Computed values

formula, space group, case, functional, remark, result
Nb3Al2N, P4_132, -, r2SCAN, -, rate of change of the top mode's frequency with pressure 5.2 cm-1/GPa; mode Grüneisen parameter γ of the highest optical phonon 1.79; min. Grüneisen γ (modes ≥ 50 cm-1) 1.2; B 207 GPa
YbCu2Si2, I4/mmm, -, r2SCAN, -, d_NN(Si–Si) 2.33 angstrom; d_NN(Cu–Si) 2.37 angstrom; d_NN(Yb–Si) 3.03 angstrom
TeSe2, P-3m1, electrons, r2SCAN + SOC, "The undoped crystal's own electrons and holes change the coefficient by 10 μV/K or more up to 10¹⁸ per cm³ at 300 K, up to 10¹⁹ at 600 K and up to 10²⁰ at 900 K, and the second set's often at heavier doping and lower temperature too. Those values, of which some even have their sign reversed, hang on the gap, and on giving electrons and holes the same relaxation time. r2SCAN usually makes a gap too narrow. HSE06 gives these bands a gap of 0.15 eV", 600 K Seebeck coefficient when doped to 1e+18 carriers per cubic centimeter 13 uV/K; 600 K Seebeck coefficient when doped to 1e+19 carriers per cubic centimeter -71 uV/K; 600 K Seebeck coefficient when doped to 1e+20 carriers per cubic centimeter -100 uV/K
La3AsO6, Cmc2_1, -, HSE06, -, electronic contribution to the dielectric constant 3.78; optical index n 1.94; optical birefringence 0.043; sub-gap reflectivity R 0.103; electronic part of the polarisability (α_el) 19.5 Å³ per formula unit